DFT results

| Compound | System | Functional | Remark | Result |
|---|---|---|---|---|
| amorphous HfO₂ sandwiched between two Ru(0001) electrodes | mean line of the regular Hf atoms 3 to 5.5 Å from the metal in the amorphous HfO2 in a stack | r2SCAN ΔSCF | one small model of the interface; the stack has a lower, rebuilt form; the oxide's binding energies are probably too high | Hf 4f core-level shift relative to the free HfF₄ molecule (solid BE from EF, molecular BE from E_vac) -8.84 eV |
| MgF2(110) | reaction Mg(NMe2)* + F* → Mg vacancy + MgF(NMe2)(g) at a top Mg atom (originally bonded to 5 F), 1.58 nm² cell | RPBE//r2SCAN+rVV10 | not checked against measurements | desorption energy (E_des) of the etch product 2.87 eV |
| ion-pair production in the gas phase (e + MoF₂Cl₂ → MoF₂Cl⁺ + Cl⁻ + e) | - | r2SCAN-D4//ωB97X-D3(BJ) | not checked against measurements | Eth (thermochemical, 0 K) 9.05 eV |
| clean Co(0001) | bis(cyclopentadienyl)cobalt adsorbed on a full inhibitor layer of aniline (bound by aniline → C6H6N* + ½ H2; 2.0 per nm²), less one molecule per cell,, 1.47 nm² cell | transition-state theory on rev-vdW-DF2//r2SCAN+rVV10 | not checked against measurements; with estimated vibrations | Arrhenius desorption activation energy of the intact molecule at 250 °C 0.92 eV; log10(k_des/s⁻¹) for molecular desorption at 150 °C 5.5; log10(k_des/s⁻¹) for molecular desorption at 250 °C 7.6; log10(k_des/s⁻¹) for molecular desorption at 350 °C 9.0 |
| β-Si₃N₄(0001) surface with 6.0 NH₂ and 6.0 NH groups per nm² | etch step (*N)2(*NH)Si(NH2) + H2O(g) → (*N)(*NH)Si(NH2)(OH) + *NH (H2O breaking the Si-N back bond (to *N)), 1.50 nm² cell | ωB97M-V//r2SCAN+rVV10 | r2SCAN+rVV10 missed its lab check on barriers; the saddle may be that of another motion | activation barrier relative to the adsorbed state 2.35 eV; relative energy of the transition state, with the separated reactants as zero 1.91 eV; backward reaction barrier 0.94 eV |
| Ta(CH3NCH2)(N(CH3)2) adsorbed on N-terminated ε-TaN(10-11) | - | RPBE//rev-vdW-DF2 | the same calculation in rev-vdW-DF2 missed its lab check | energy of formation from Ta(s), CH₄(g), NH₃(g) and H₂(g) 3.50 eV |
| C2H4 adsorbed on α-cristobalite SiO2(101) with 2.4 OSiMe3 and 2.4 OH per nm² | coverage 0.61 per nm², intact | ωB97M-V//r2SCAN+rVV10 | not checked against measurements; one of several forms of this termination | E_ads (negative for stable adsorption) -0.36 eV |
| monoclinic HfO₂(1̄11) hydroxylated to 2.3 bridged and 2.3 terminal OH groups/nm² | surface Hf atom (bonded to 6 O, and to N of the adsorbate; 1.8 Å below the adsorbate-free surface's top heavy atom; one of 2 alike) beside reacted Sn(NMe2)4 (turned into C8H25N4Sn (with H from the slab, on Hf and O)), coverage 0.76 per nm² | r2SCAN+rVV10 | other products may be lower | length of the shortest hafnium–oxygen bond 2.07 Å; distance from Hf to its farthest bonded O neighbor 2.26 Å; bond length between surface Hf and adsorbate N 2.56 Å |
| InMe3 adsorbed on bare Si0.5Ge0.5(100), with buckled dimers (p(2×2)) | coverage 0.82 per nm², reacted: split into InCH3 (on Ge and Si), CH3 (on Ge) and CH3 (on Si), 2 In-C bonds opened | r2SCAN+rVV10 | one random arrangement of the alloy | closest bonding distance of adsorbate In to surface Ge 2.70 Å; closest bonding distance of adsorbate In to surface Si 2.63 Å; closest bonding distance of adsorbate C to surface Ge 1.97 Å; closest bonding distance of adsorbate C to surface Si 1.89 Å |
| alpha-NbPd₃ | - | RPBE + Boltzmann transport | the same calculation in r2SCAN missed its lab check | electron-phonon resistivity at 673 K along [100] 28.3 micro-ohm cm; phonon-limited electrical resistivity along c at 673 K 52.7 micro-ohm cm; ρph,avg at 673 K (average over directions) 33.5 micro-ohm cm |
| amorphous phase of In-Ga-Zn-O with 1:2:1 cation stoichiometry | O atom (bonded to 1 In, 1 Ga and 1 Zn; 2.27 Å from the defect) at an O vacancy holding one H (charge -1; as H on metal; the missing O was bonded to 2 In and 1 Ga; nearest metals Ga at 1.6 Å, In at 1.9 Å, In at 2.3 Å, In at 3.2 Å and Zn at 3.3 Å) | HSE06 on r2SCAN geometries | such values missed their lab check; a learned potential made the glass; metals trap two of the electrons, and in HSE06 such forms are almost never as stable as charge +1 | ¹⁷O quadrupole coupling constant (C_Q) 5.52 MHz |
| clean Cu(111) | reaction HfCp(NMe2)3 → C11H22HfN3* + H* (by C-H scission; HfCp(NMe2)3 = (cyclopentadienyl)tris(dimethylamido)hafnium) at a full inhibitor layer of acetic acid (bound by AcOH → C2H3O2* + ½ H2; 6.7 per nm²), less one molecule per cell,, 1.48 nm² cell | r2SCAN+rVV10 | an unconfirmed saddle | transition-state Bader charge of the reacting Cu atom 0.10 e; transition-state Bader charge of the reacting C atom 0.51 e; transition-state Bader charge of the reacting H atom -0.23 e |
| *SiHN(C(CH₃)(NCH₃))(CH₃) → *Me-amd + *SiH on NiSi(111) (Ni/Si-term.) | Me-amd: N,N'-dimethylacetamidinate | harmonic transition-state theory on optB88-vdW//rev-vdW-DF2 | the same calculation in rev-vdW-DF2 missed its lab check on barriers; the saddle has no imaginary mode on a rigid slab | log10(k_rev/s⁻¹) at 300 °C, per site at unit coverages 4.4 |
| Si | As at an interstitial site, charge 0, spin 1/2, about Cs symmetry, nucleus: Si with 4 Si at 2.36 to 2.39 Å, 3.04 Å from the atom with the most spin, mean of 2 alike | r2SCAN on HSE06 geometries | - | local spin population from Voronoi analysis 0.021 electrons |
| cerium-doped Hf₀.₂₅Zr₀.₇₅O₂ in the polar Pca2_1 phase, Ce on 6.25% of cation sites | stress-free, one quasi-random Zr23Hf7Ce2O64 cell | HSE06 hybrid DFT | not checked against measurements | average high-frequency dielectric constant ε∞ 4.69 |
| Mo(CH₃C(CH₂)(CH₃)N)* → Mo* + CH₃C(CH₂)(CH₃)N* on Mo(321) | - | rev-vdW-DF2 | this method missed its lab check; an earlier saddle may be higher | ETS − EIS, with the adsorbed reactant as initial state 0.76 eV |
| zircon-type HfSiO₄ | La incorporated on the Hf sublattice | HSE06 hybrid DFT | may be too deep; may be too shallow; less sure for a partly filled d or f shell; the host's gap may be too narrow; not checked against measurements | acceptor level (0/-) above Ev 0.43 eV; acceptor level (0/-) below Ec 6.78 eV |
| gaseous MoHF5 | - | PBE0-D3(BJ) | - | r(Mo-H) between the central atom and the ligand 1.656 Å; r(Mo-F) between the central atom and the ligand 1.828 Å; intrinsic atomic orbital charge on the central Mo 2.10 e; QTAIM atomic charge q(Mo) at the central atom 2.94 e |
| a Si vacancy near the interface of SiO2 on Si(001) (model 3) | 3.3 Å into the Si from interface 2, at a site bonded to 4 Si | HSE06 hybrid DFT | one site in one model; the defect moves or rebonds away from this site; this method missed its lab check | A_iso(29Si) of the atom with the highest spin population, q = +1 -222.7 MHz |
| cubic Y₂O₃ | Ge incorporated on the Y sublattice, in its lowest form at each charge | HSE06 hybrid DFT | not checked against measurements | defect relaxation volume in charge state -1 at EF = E_VBM 5.9 Å^3; charge-state -1 relaxation volume, Fermi level pinned to the conduction band edge 1.3 Å^3; minimum dE_f/dε over defect orientations for biaxial tensile strain in the (001) plane, q = -1, EF at the VBM -76 meV/%; (dE_f/dε_∥)_max over orientations, (001) biaxial strain, tension positive, q = -1, EF = E_VBM -27 meV/%; strain derivative of the defect formation energy for uniaxial stress along [110] (tensile strain positive), charge state -1, EF at the VBM, minimum over defect orientations -40 meV/%; strain coefficient of the formation energy (tension positive) for uniaxial loading along [110] with free lateral relaxation, most positive over orientations, charge -1, Fermi level at EV 8 meV/% |
| polar orthorhombic (Pca21) ZrO2 with Ti on 6.25% of the cation sites | (111) film at -3% biaxial strain, one quasi-random Zr30Ti2O64 cell, single domain, axis 1 the long one and 3 along the polarization as counted from fluorite | DFT-LDA | not checked against measurements | piezoelectric strain coefficient d33,f of a clamped thin film, normal to the film plane -3.50 pm/V |
| model 2 of the a-SiO₂/a-InGaZnO₄ interface with a nearby O vacancy and added H | 5.7 Å into the amorphous SiO2 from interface 1 | HISS | one site in one model; the passivant doesn't stay bonded at the defect; its depth differs with its charge; the same calculation in HSE06 missed its lab check | ε(+3/+1) − E_VBM, a-InGaZnO₄ 2.48 eV |
| zinc blende Zn0.67Mg0.33O with Ge on 2.08% of the cation sites and compensating vacancies on 2.08% of the cation sites | stress-free, one quasi-random Zn30Mg16GeO48 cell | HSE06 on r2SCAN+rVV10 geometries | not checked against measurements | ΔE vs. wurtzite (B4) 37.2 meV per formula unit |
| (010) facet of YF₃ | reaction Y* + F* + HCl(g) → YCl* + HF(g) at a top Y atom (originally bonded to 8 F), 1.66 nm² cell | HSE06-D3(BJ)//r2SCAN+rVV10 | not checked against measurements | ΔE_uptake of the ligand 0.00 eV |